{"compound": "(001)-oriented polar orthorhombic Hf₀.₅Zr₀.₅O₂ (space group Pca2_1) between short-circuited titanium-terminated TiN(111) electrodes", "system": "8 cation planes thick, ordered alloy, rock-salt TiN strained to fit the film, abrupt single-domain model, polarization counted from cubic fluorite, with Ti in place of all the outermost cations at its top interface", "method": "r2SCAN+rVV10", "remark": "not checked against measurements; sensitive to spin", "difference in average electron barrier height of the two interfaces (polarization up minus down) [eV]": -0.11}
{"compound": "a shorted capacitor of polar (Pca21) Hf0.5Zr0.5O2 (001) between W(110) electrodes", "system": "8 cation planes thick, ordered alloy, bcc W strained to fit the film, abrupt single-domain model, polarization counted from cubic fluorite, with Ta in place of all the outermost cations and 1/2 O added for each outermost cation at its top interface", "method": "LDA on r2SCAN+rVV10 geometries", "remark": "not checked against measurements", "difference in average electron barrier height of the two interfaces (polarization up minus down) [eV]": -0.53, "E_up − E_down per unit area [J/m²]": -0.42}
{"compound": "Ru/o-Hf₀.₅Zr₀.₅O₂/Ru stack in short circuit ((111)-oriented Pca2_1 film, (0001)-oriented metal)", "system": "6 cation planes thick, ordered alloy, hcp Ru strained to fit the film, abrupt single-domain model, polarization counted from cubic fluorite, with 1/2 O removed and 1/2 N added for each outermost cation at its top interface", "method": "LDA on r2SCAN+rVV10 geometries", "remark": "not checked against measurements", "difference in average electron barrier height of the two interfaces (polarization up minus down) [eV]": -0.14, "E_up − E_down per unit area [J/m²]": -0.27}
{"compound": "Mo/o-Hf₀.₅Zr₀.₅O₂/Mo stack in short circuit ((001)-oriented Pca2_1 film, (110)-oriented metal)", "system": "8 cation planes thick, ordered alloy, bcc Mo strained to fit the film, abrupt single-domain model, polarization counted from cubic fluorite, with Y in place of all the outermost cations and 1/2 O removed for each outermost cation at its top interface", "method": "RPBE on r2SCAN+rVV10 geometries", "remark": "not checked against measurements", "difference in average electron barrier height of the two interfaces (polarization up minus down) [eV]": -0.95, "E_up − E_down per unit area [J/m²]": -0.47}
{"compound": "wurtzite Al₀.₆₇Sc₀.₃₃N(0001) thin-film capacitor with its top and bottom Pt(111) electrodes shorted together", "system": "8 cation planes thick, ordered alloy with zigzag chains of the rarer cation, fcc Pt strained to fit the film, abrupt single-domain model, with Si in place of all the outermost cations at its top interface", "method": "TASK on r2SCAN+rVV10 geometries", "remark": "not checked against measurements; an electrode reconstructed", "difference in average electron barrier height of the two interfaces (polarization up minus down) [eV]": 0.13}